Calculated properties

Mg₄CdTe₅ in P3m1, antimony substituting for tellurium | r²SCAN+rVV10, against HSE06's band edges | acceptor energy level E_A measured from the top of the valence band 1.01 eV | depth of the deepest CTL from the closest band edge 1.01 eV
InGeSe₃ in R3̄ | HSE06+D3 | magnetic moment 0.00 μB/atom
CaGaN in P4/nmm | r²SCAN+rVV10 | shear modulus μ 59 GPa | modulus of elasticity in tension 145 GPa
Mg₄HgS₅ in R3m, (112̄0) face | r²SCAN+rVV10 | semilocal EA 4.08 eV | ionisation potential from a semi-local functional 5.79 eV
Rb₂TeO₃ in P3̄ | HSE06 | theoretical band gap E_g 4.84 eV
Y4C in P-3m1 | r²SCAN | mean atomic volume 27.8 Å³ per atom
KBiO₂ in C2/c | HSE06 | theoretical smallest direct band-gap energy E_g,dir 2.72 eV | theoretical band gap with SOC 2.69 eV
RbCu₂Sb₂ in C2/m | r²SCAN | bulk modulus 31 GPa
ZnInAsTe in Pmn2₁ | r²SCAN | mean atomic volume 28.5 Å³ per atom
SrCa₃O₄ in Cmmm, neutral oxygen vacancy, oxygen-rich environment | r²SCAN | formation energy 7.12 eV
inverse trirutile Cr₂WO₆ in P4₂/mnm, (110) face, atoms: relaxed in HSE06 | HSE06, as a correction to r²SCAN+rVV10 | ionisation potential at the HSE06 level 7.93 eV | depth of the HSE06 conduction band minimum below the vacuum level 5.13 eV
Th₂Mg₃Cd in P6₃/mmc, (101̄0) face | r²SCAN+rVV10 | E_vac − E_F 3.43 eV
HfS₂ in Fd3̄m | r²SCAN | mass density 5.80 g/cm³ | energy above the lowest-energy combination of other phases 9 meV atom⁻¹ | cohesive energy 5.89 eV per atom; vs experiment: HfS2 (P-3m1): density 6.03 g/cm³
Bi₄As₂S₃ in P3̄m1 | r²SCAN+rVV10 | shear modulus μ 20 GPa | modulus of elasticity in tension 52 GPa
CuInGeS₄ in I4̄ | HSE06+D3 | theoretical band gap E_g 2.50 eV
NdBi in Fm3̄m, (100) face | r²SCAN+rVV10 | E_vac − E_F 3.97 eV